Computed values

Cp adlayer on aluminum-terminated Ni<sub>2</sub>Al<sub>3</sub>(10-11), surface cell area 1.21 nm² by r2SCAN+rVV10//rev-vdW-DF2 (remark: not checked against measurements; a forced packing, past saturation) → mean energy of formation per adsorbate from CH<sub>4</sub>(g) and H<sub>2</sub>(g) at 5.8 per nm² 6.74 eV